At the DFT-PBE level, NiHfO3 (R-3, #148) (remark: doubtful) shows a cell parameter along the c axis of 13.99 Å.